Calculated properties

| formula | symmetry | functional | remark | result |
|---|---|---|---|---|
| TaTiMn | Imma | r²SCAN | without LO-TO splitting | maximum zone-center phonon frequency (no LO-TO splitting) 418 1/cm |
| CuGaSTe | I212121 | SevenNet-l3i5 (machine-learned potential) | - | Voigt–Reuss–Hill shear modulus 21.05 GPa; Hill-averaged Young's modulus 56.42 GPa; Voigt-Reuss-Hill Poisson ratio ν_VRH 0.340; longitudinal sound velocity vl (polycrystalline) 4.090 km/s; transverse acoustic velocity vT in polycrystalline form 2.014 km/s; θD^el 235.3 K |